Simulation summary

Au (single atom) / free-standing pristine 1L 1T-PtS₂ by r2SCAN+rVV10 (remark: not checked against measurements) => penetration barrier through the sheet from the landing site 2.56 eV
one Pt atom on free-standing pristine monolayer InSe by HSE06+rVV10 on r2SCAN+rVV10 geometries (remark: not checked against measurements; a trap on the path costs more to leave) => penetration barrier through the sheet from the landing site 0.64 eV
Cs (single atom) / free-standing pristine 1L 1T-TiS₂ by HSE06+rVV10 on r2SCAN+rVV10 geometries (remark: not checked against measurements) => penetration barrier through the sheet from the landing site 7.91 eV
one B atom on free-standing monolayer h-BN with a divacancy by RPBE-D3(0) on r2SCAN+rVV10 geometries (remark: r2SCAN+rVV10 missed the one such barrier measured; only between two bound sites, not for getting free; leaving the opening costs more; changing places with one of the sheet's atoms may be far easier; partly strain, at r2SCAN+rVV10's lattice constant) => penetration barrier through the sheet from the landing site 0.00 eV
lone tungsten atom on a free-standing one-layer 1H-WSe₂ membrane with a top-side Se vacancy dimer by HSE06+rVV10 on r2SCAN+rVV10 geometries (remark: not checked against measurements; from below, a trap on the path costs more to leave; leaving the opening costs more; this method shows no barrier at that structure) => permeation barrier through the sheet from the lower side, relative to the adsorption site where the atom lands -0.27 eV
single Mn adatom on freestanding single-layer h-BN with an N-centred tetravacancy (central N and its three neighbours removed) by r2SCAN+rVV10 (remark: not checked against measurements; the atom falls into the opening, which then holds it; leaving the opening costs more) => penetration barrier through the sheet from the landing site 0.00 eV
one Cr atom on free-standing pristine monolayer 1H-NbS2 by r2SCAN+rVV10 on rev-vdW-DF2 geometries (remark: not checked against measurements; assumes that the spin changes freely; noisy, as this method makes the sheet falsely magnetic) => penetration barrier through the sheet from the landing site 3.55 eV
one Bi atom on free-standing monolayer 1H-MoS2 with a vacancy of one Mo and all its six S neighbours by r2SCAN+rVV10 (remark: not checked against measurements; the empty opening is metastable; the atom falls into the opening, which then holds it; leaving the opening costs more) => penetration barrier through the sheet from the landing site 0.00 eV
one Sc atom on free-standing graphene with a four-atom hole (one C and its three neighbours) whose 6 rim atoms each carry one H by RPBE on r2SCAN+rVV10 geometries (remark: not checked against measurements; leaving the opening costs more) => penetration barrier through the sheet from the landing site 0.29 eV
free-standing h-BN monolayer with one B vacancy and one W adatom, at 2% biaxial tensile strain by HSE06+rVV10 on r2SCAN+rVV10 geometries (remark: not checked against measurements; assumes that the spin changes freely; leaving the opening costs more) => penetration barrier through the sheet from the landing site 1.13 eV
Cr adatom on free-standing 1H-WSe₂ monolayer with a WSe_3 vacancy cut from the upper face, one W removed with three of its Se neighbours by RPBE on r2SCAN+rVV10 geometries (remark: not checked against measurements; leaving the opening costs more) => energy barrier for penetration through the sheet from above, measured from the landing site 0.17 eV, permeation barrier through the sheet from the lower side, relative to the adsorption site where the atom lands 0.00 eV
one Mo atom on free-standing monolayer h-BN with a single B vacancy, at 4% biaxial tension by r2SCAN+rVV10 (remark: not checked against measurements; leaving the opening costs more) => penetration barrier through the sheet from the landing site 1.08 eV
Mg (single atom) / free-standing pristine 1L 1T-TiS₂ by HSE06+rVV10 on r2SCAN+rVV10 geometries (remark: not checked against measurements) => penetration barrier through the sheet from the landing site 2.80 eV
free-standing h-BN monolayer with one B vacancy and one Ir adatom, at 6% biaxial tensile strain by HSE06+rVV10 on r2SCAN+rVV10 geometries (remark: not checked against measurements; leaving the opening costs more) => penetration barrier through the sheet from the landing site 0.82 eV
one Ni atom on free-standing graphene with a six-atom hole (one ring) whose 6 rim atoms are replaced by O by HSE06+rVV10 on r2SCAN+rVV10 geometries (remark: not checked against measurements; the saddle is unconfirmed; assumes that the spin changes freely) => penetration barrier through the sheet from the landing site 0.66 eV, ΔE‡ for passage through the sheet from the most stable site 0.70 eV
single W atom on freestanding pristine graphene by rev-vdW-DF2 on r2SCAN+rVV10 geometries (remark: not checked against measurements; assumes that the spin changes freely) => penetration barrier through the sheet from the landing site 5.02 eV
one Pt adatom on freestanding perfect h-BN monolayer with the in-plane lattice expanded by 4% biaxially by HSE06+rVV10 on r2SCAN+rVV10 geometries (remark: not checked against measurements) => penetration barrier through the sheet from the landing site 4.86 eV
one tungsten atom on an unsupported, defect-free monolayer of 1H-TaS₂ by rev-vdW-DF2 (remark: not checked against measurements) => penetration barrier through the sheet from the landing site 1.96 eV, ΔE‡ for passage through the sheet from the most stable site 2.55 eV
one molybdenum atom on an unsupported, defect-free monolayer of 1H-WS₂ by r2SCAN+rVV10 (remark: not checked against measurements; assumes that the spin changes freely) => penetration barrier through the sheet from the landing site 3.12 eV
one Cr adatom on free-standing graphene containing a V3 triple vacancy by r2SCAN+rVV10 (remark: not checked against measurements; the atom falls into the opening, which then holds it; leaving the opening costs more) => penetration barrier through the sheet from the landing site 0.00 eV
one Na atom on substrate-free monolayer 1H-WS₂ with an isolated O_S point defect in the top S sublayer by r2SCAN+rVV10 (remark: not checked against measurements) => energy barrier for penetration through the sheet from above, measured from the landing site 8.43 eV, permeation barrier through the sheet from the lower side, relative to the adsorption site where the atom lands 8.05 eV
single Sb adatom on freestanding single-layer h-BN with an N-centred tetravacancy (central N and its three neighbours removed) by r2SCAN+rVV10 (remark: not checked against measurements; the top is a crossing of two electronic states; assumes that the spin changes freely; leaving the opening costs more) => penetration barrier through the sheet from the landing site 0.07 eV
single Al atom on freestanding InSe monolayer with one Se vacancy in the top Se layer by HSE06+rVV10 on r2SCAN+rVV10 geometries (remark: not checked against measurements; a trap on the path costs more to leave; from below, a trap on the path costs more to leave) => energy barrier for penetration through the sheet from above, measured from the landing site 1.00 eV, permeation barrier through the sheet from the lower side, relative to the adsorption site where the atom lands 0.94 eV
lone iron (Fe) atom on free-standing monolayer hexagonal BN with a single B vacancy whose 3 surrounding atoms are O-substituted by r2SCAN+rVV10 (remark: not checked against measurements; assumes that the spin changes freely) => penetration barrier through the sheet from the landing site 2.16 eV
single Sr atom on freestanding 1H-TaS₂ monolayer with an S divacancy formed by removing the top and bottom S atoms of one column by rev-vdW-DF2 (remark: not checked against measurements) => penetration barrier through the sheet from the landing site 3.80 eV
single Sn atom on freestanding 1H-MoS₂ monolayer with one S vacancy in the top S layer by rev-vdW-DF2 on r2SCAN+rVV10 geometries (remark: not checked against measurements; assumes that the spin changes freely) => energy barrier for penetration through the sheet from above, measured from the landing site 7.15 eV, permeation barrier through the sheet from the lower side, relative to the adsorption site where the atom lands 5.30 eV
isolated Al atom on free-standing monolayer 1H-MoS₂ stretched biaxially by 4%, with two closest-spaced S vacancies on opposite faces by HSE06+rVV10 on r2SCAN+rVV10 geometries (remark: not checked against measurements) => penetration barrier through the sheet from the landing site 1.04 eV
one Cs atom on free-standing monolayer 1H-MoS2 with a vacancy of one Mo and three of its S neighbours (cut from the upper face) by HSE06+rVV10 on r2SCAN+rVV10 geometries (remark: not checked against measurements) => energy barrier for penetration through the sheet from above, measured from the landing site 4.89 eV, permeation barrier through the sheet from the lower side, relative to the adsorption site where the atom lands 4.90 eV
single Ru adatom on a free-standing pristine GaSe monolayer by HSE06+rVV10 on r2SCAN+rVV10 geometries (remark: not checked against measurements; a trap on the path costs more to leave) => penetration barrier through the sheet from the landing site 0.09 eV
single Mo atom on freestanding 1T-HfS₂ monolayer with one S vacancy in the top S layer by rev-vdW-DF2 on r2SCAN+rVV10 geometries (remark: not checked against measurements; assumes that the spin changes freely) => energy barrier for penetration through the sheet from above, measured from the landing site 2.15 eV, permeation barrier through the sheet from the lower side, relative to the adsorption site where the atom lands 2.41 eV
single Ag atom on freestanding 1H-WSe₂ monolayer with an Se divacancy formed by removing the top and bottom Se atoms of one column by HSE06+rVV10 on r2SCAN+rVV10 geometries (remark: not checked against measurements) => penetration barrier through the sheet from the landing site 3.15 eV
Rh (single atom) / free-standing pristine 1L 1T-SnS₂ by RPBE on r2SCAN+rVV10 geometries (remark: not checked against measurements) => penetration barrier through the sheet from the landing site 2.04 eV